Calculated properties

alpha-cristobalite SiO2 (101) surface carrying 4.9 × 10¹⁴ single silanols/cm², band of the C-C stretch of CH bonded to two C (mixed with the skeletal bend at CH bonded to two C; bend of CH bonded to two C; the 4th highest in wavenumber of 4 such; one mode per cell) at the reacting site after the step O-H* + SiPh(OMe)3 → O-SiPh(OMe)2* + MeOH, 1.6 nm² surface cell
functional: rev-vdW-DF2
remark: the product may have lower forms
mean length of the stretching bonds: 1.397 Å

slab of Si(001) with an otherwise unterminated 2×1 surface, band of the Ge-Si stretch of SiH bonded to Ge and two Si (mixed with the motion of the slab's own bonds; one mode per cell) at the reacting site after the step SiH2* → SiH* + H* (bridging neighbouring atoms of two dimers in one row (Si and Ge)), 2.4 nm² surface cell
functional: r²SCAN+rVV10
remark: the product may have lower forms
mean length of the stretching bonds: 2.408 Å
Cartesian force constant between the bond's two atoms (along the bond): 6.0 eV/Å²